With SG4, we obtain for Pb<sub>4</sub>O<sub>2</sub>TeSe (Amm2, orthorhombic) a mean atomic volume of 25.3 Å^3/atom.